diamond cubic Si, H–S complex (H_i–S_Si), total magnetic moment 0 μB for q = +1 and 1 μB for q = 0
functional: HISS
remark: depends on the cell's size; such values missed their lab check
vertical excitation energy from the defect level to the CBM, initial charge state 0: 0.06 eV
vertical emission energy for radiative capture of a hole by the defect in charge state 0: 1.36 eV
Franck-Condon photoionization energy for hole release from charge +1: 1.41 eV